Simulation summary

## WN [Pm-3m, #221], substitutional magnesium impurity at the tungsten site (Mg_W), element-rich limits at μi = μi(pure element) or where a vacancy formation energy reaches zero, other compounds neglected
r2SCAN results
remark: not checked against measurements
solution energy (W-rich, Mg from bulk Mg): 1.12 eV
solution energy (N-rich, Mg from bulk Mg): 0.17 eV

## HfB2 [P6/mmm], Re on Hf's site
r2SCAN results
remark: not checked against measurements; may not be converged with the cell's size
solution energy (against bulk Re and bulk Hf): 4.21 eV

## NiSi [Pnma, #62], substitutional vanadium impurity at the nickel site, element-rich limits at μi = μi(pure element) or where a vacancy formation energy reaches zero, other compounds neglected
RPBE on r2SCAN geometries results
remark: not checked against measurements
solution energy (Ni-rich, V from bulk V): 1.09 eV
solution energy (Si-rich, V from bulk V): 0.16 eV

## Mo3Si [Pm-3n], interstitial Cd
r2SCAN results
remark: not checked against measurements; it pushes an atom of Si off its site
solution energy (against bulk Cd): 8.38 eV

## amorphous CaMgSi2O6, one H2 molecule, at one cell's lowest site, centred 2.56 Å from the nearest atom of the undisturbed glass, closest contact H to O 2.37 Å
r2SCAN+rVV10 results
remark: not checked against measurements; a learned potential made the glass
solution energy (from the free gas, negative if bound): -0.05 eV
zero-point correction to the solution energy: 0.13 eV

## HfN [Fm-3m, #225], substitutional bismuth impurity at the nitrogen site (Bi_N)
optB86b-vdW on r2SCAN geometries results
remark: not checked against measurements
solution energy (against bulk Bi and N2): 12.19 eV

## WSi2 [I4/mmm], Zr on Si's site, rich limits set by the pure elements or spontaneous vacancies, ignoring other compounds
optB86b-vdW on r2SCAN geometries results
remark: not checked against measurements; may not be converged with the cell's size
solution energy (W-rich, Zr from bulk Zr): 1.64 eV
solution energy (Si-rich, Zr from bulk Zr): 2.10 eV

## VN [P-6m2], Mg on V's site
PBEsol on r2SCAN geometries results
remark: not checked against measurements; a structure wasn't relaxed in its final electronic state
solution energy (against bulk Mg and bulk V): 3.38 eV

## AlV2C [P6_3/mmc, #194], substitutional bismuth impurity at the carbon site (Bi_C)
optB86b-vdW on r2SCAN geometries results
remark: not checked against measurements
solution energy (against bulk Bi and diamond): 10.08 eV

## interstitial metal impurity, Sr, in hydrogenated amorphous Si with 10 at.% H, q = +2, midgap Fermi level, mean over the most stable site in each supercell
HSE06 on r2SCAN geometries results
remark: not checked against measurements; a learned potential made the glass; the glass settled further in some cells
solution energy (against a free Sr atom): -3.08 eV

## MoC [P-6m2, #187], substitutional beryllium impurity at the carbon site (Be_C), element-rich limits at μi = μi(pure element) or where a vacancy formation energy reaches zero, other compounds neglected
optB86b-vdW on r2SCAN geometries results
remark: not checked against measurements
solution energy (Mo-rich, Be from bulk Be): 2.61 eV
solution energy (C-rich, Be from bulk Be): 3.06 eV

## Si40O70 model of amorphous SiOₓ with x = 1.75, one triplet O2 molecule, min.-energy site, 1 cell, d(center–nearest atom) = 3.11 Å in pristine glass, min. contact d(O···O) = 3.08 Å
PBE0-D3(BJ) on r2SCAN+rVV10 geometries results
remark: not checked against measurements; the glass is a bond-switching model; the search can miss sites where the gas takes an electron or reacts
solution energy (from the free gas, negative if bound): -0.22 eV